Simulation summary

rhombohedral In6MoO12 in R-3 | r²SCAN | phonon thermal conductivity κph in the direction where it is highest, from the Boltzmann equation with r2SCAN at room temperature 2.48 W/(m·K)
BaTiTeO6 in P312 | r²SCAN | phonon thermal conductivity κph in the direction where it is highest, from the Boltzmann equation with r2SCAN at room temperature 5.87 W/(m·K)